Calculated properties

Q: What does r2SCAN give for BaGa12Ge4 (Im-3)?
A: The unscreened plasma energy of free electrons is 3.37 eV, the lowest plasmon is 13.31 eV, the plasmonic quality −ε1/ε2 at 633 nm is 0.36, the sunlight absorbed by an opaque piece is 29 %, the daylight through a 10 nm film is 15 % and the mean interband ε2 from 800 to 2500 nm is 76.

Task: estimate the r2SCAN result for Sc2InN (Cmcm).
Answer: unscreened plasma energy of free electrons 3.56 eV, least unscreened plasma energy over polarisations 2.54 eV, lowest plasmon 12.92 eV, sunlight absorbed by an opaque piece 52 %, daylight through a 10 nm film 33 % and width of hyperbolic range 0.00 eV

Task: estimate the r2SCAN result for CrPd3S4 (P-43m).
Answer: unscreened plasma energy of free electrons 2.97 eV, lowest plasmon 0.79 eV, width of clear window above plasmon 0.00 eV, sunlight absorbed by an opaque piece 61 %, daylight through a 10 nm film 42 % and mean interband ε2 from 800 to 2500 nm 7.0

Q: What does r2SCAN give for Pt2PdCo (R-3m)?
A: The unscreened plasma energy of free electrons is 6.89 eV, the least unscreened plasma energy over polarisations is 4.23 eV, the plasmonic quality −ε1/ε2 at 633 nm is 0.81, the sunlight absorbed by an opaque piece is 26 %, the daylight through a 10 nm film is 20 % and the width of hyperbolic range is 0.00 eV.

Q: What does r2SCAN give for In5Mg (P4/mmm)?
A: The unscreened plasma energy of free electrons is 8.46 eV, the least unscreened plasma energy over polarisations is 7.92 eV, the lowest plasmon is 11.17 eV, the plasmonic quality −ε1/ε2 at 633 nm is 2.6, the sunlight absorbed by an opaque piece is 10 % and the daylight through a 10 nm film is 14 %.

Q: What does r2SCAN give for Ca6Cu2Sn7 (C2/m)?
A: The unscreened plasma energy of free electrons is 3.55 eV, the least unscreened plasma energy over polarisations is 0.91 eV, the lowest plasmon is 12.53 eV, the sunlight absorbed by an opaque piece is 49 %, the daylight through a 10 nm film is 26 % and the width of hyperbolic range is 0.43 eV.

Task: estimate the r2SCAN result for Sn2Pd4MgLa (R-3m).
Answer: unscreened plasma energy of free electrons 5.33 eV, least unscreened plasma energy over polarisations 3.66 eV, lowest plasmon 12.05 eV, plasmonic quality −ε1/ε2 at 633 nm 0.79, sunlight absorbed by an opaque piece 35 % and daylight through a 10 nm film 49 %

Task: estimate the r2SCAN result for CaPd3Si2 (P6/mmm).
Answer: unscreened plasma energy of free electrons 5.33 eV, least unscreened plasma energy over polarisations 4.00 eV, lowest plasmon 17.29 eV, plasmonic quality −ε1/ε2 at 633 nm 0.61, sunlight absorbed by an opaque piece 40 % and daylight through a 10 nm film 42 %

Task: estimate the r2SCAN result for Sc6Ge2SbSe3 (C2/m).
Answer: unscreened plasma energy of free electrons 3.11 eV, least unscreened plasma energy over polarisations 2.94 eV, lowest plasmon 17.13 eV, interband onset 0.54 eV, sunlight absorbed by an opaque piece 58 % and daylight through a 10 nm film 36 %

Task: estimate the r2SCAN result for Sc2RhPd5 (Pbam).
Answer: unscreened plasma energy of free electrons 4.02 eV, least unscreened plasma energy over polarisations 3.71 eV, lowest plasmon 9.09 eV, sunlight absorbed by an opaque piece 43 %, daylight through a 10 nm film 14 % and width of hyperbolic range 0.00 eV

Task: estimate the r2SCAN result for Cu2Rh2Fe (R-3m).
Answer: unscreened plasma energy of free electrons 4.86 eV, plasmonic quality −ε1/ε2 at 633 nm 0.07, sunlight absorbed by an opaque piece 35 %, daylight through a 10 nm film 15 %, width of hyperbolic range 0.00 eV and mean interband ε2 from 800 to 2500 nm 41

Task: estimate the r2SCAN result for Y3Rh9Sn3As2 (P-62m).
Answer: unscreened plasma energy of free electrons 3.32 eV, least unscreened plasma energy over polarisations 1.93 eV, lowest plasmon 17.72 eV, sunlight absorbed by an opaque piece 44 %, daylight through a 10 nm film 26 % and width of hyperbolic range 0.00 eV

Q: What does r2SCAN give for AlZr4C2Se (P-6m2)?
A: The unscreened plasma energy of free electrons is 3.01 eV, the least unscreened plasma energy over polarisations is 1.93 eV, the lowest plasmon is 18.84 eV, the sunlight absorbed by an opaque piece is 50 %, the daylight through a 10 nm film is 32 % and the width of hyperbolic range is 0.00 eV.

Q: What does r2SCAN give for Zr4Ru7P6 (Im-3m)?
A: The unscreened plasma energy of free electrons is 1.85 eV, the lowest plasmon is 21.31 eV, the sunlight absorbed by an opaque piece is 48 %, the daylight through a 10 nm film is 19 % and the mean interband ε2 from 800 to 2500 nm is 19.

Q: What does r2SCAN give for In3AuSr2 (Fmmm)?
A: The unscreened plasma energy of free electrons is 4.31 eV, the least unscreened plasma energy over polarisations is 3.42 eV, the lowest plasmon is 10.82 eV, the plasmonic quality −ε1/ε2 at 633 nm is 0.53, the sunlight absorbed by an opaque piece is 38 % and the daylight through a 10 nm film is 36 %.

Q: What does r2SCAN give for YLaGe (I4/mmm)?
A: The unscreened plasma energy of free electrons is 2.30 eV, the least unscreened plasma energy over polarisations is 1.15 eV, the lowest plasmon is 13.18 eV, the sunlight absorbed by an opaque piece is 53 %, the daylight through a 10 nm film is 31 % and the width of hyperbolic range is 0.00 eV.